First-principles data

Within HSE06, an N atom (bonded to 3 Si at 1.71 to 1.89 Å; 2.4 Å from the defect's centre; 1.1 Å into the amorphous SiO2 from the interface at the Si face (0001) of 4H-SiC) at interstitial H (charge -1; 2.1 Å into the amorphous SiO2 from the interface at the Si face (0001) of 4H-SiC) in a stack of nitrided SiO₂ layer on the basal faces of 4H-SiC (remark: one small model of the interface) is found to have a net charge on N from ground-state IAO population analysis of -1.14 e.

Within HSE06, an added N atom (bonded to 1 Si at 1.78 Å, 1 Zn at 2.04 Å and 2 In at 2.07 to 2.13 Å; 1.3 Å into the amorphous InGaZnO4 from the interface) at an O vacancy with 2 N in place of 2 O beside it (charge 0; 1.0 Å into the amorphous InGaZnO4 from the interface) in a stack of a-SiO₂ on a-InGaZnO₄ (remark: one small model of the interface; includes a wider rearrangement of the stack) is found to have a net charge on N from ground-state IAO population analysis of -1.17 e.

Within HSE06, an N atom (bonded to 1 O at 1.49 Å and 2 Ga at 1.94 to 1.95 Å; bonded to the added O; 1.0 Å into the GaN from the interface at the Ga face (0001) of GaN) at a Ga dangling bond (backed by three N) with added O (charge +1; 0.3 Å into the GaN from the interface at the Ga face (0001) of GaN) in a stack of GaN with SiO₂ films on its polar faces (remark: one small model of the interface) is found to have a net charge on N from ground-state IAO population analysis of -0.49 e.

Within HSE06, an N atom (bonded to 2 Al at 1.88 to 1.90 Å and 1 Ga at 1.92 Å; 0.0 Å from the defect's centre; 1.0 Å into the Al0.25Ga0.75N from the interface at the N face (000-1) of Al0.25Ga0.75N) at an N dangling bond (backed by two Al and one Ga) (charge 0; spin moment 1 μB; 1.0 Å into the Al0.25Ga0.75N from the interface at the N face (000-1) of Al0.25Ga0.75N) in a stack of Al₀.₂₅Ga₀.₇₅N with Si₃N₄ films on its polar faces (remark: one small model of the interface) is found to have a net charge on N from ground-state IAO population analysis of -0.69 e.

Within HSE06, an N atom (bonded to 4 Ga at 1.91 to 2.00 Å; 2.3 Å from the defect's centre; 6.0 Å into the GaN from the interface at the N face (000-1) of GaN) at interstitial H (charge -1; 4.7 Å into the GaN from the interface at the N face (000-1) of GaN) in a stack of GaN with Si₃N₄ films on its polar faces (remark: one small model of the interface) is found to have a net charge on N from ground-state IAO population analysis of -0.85 e.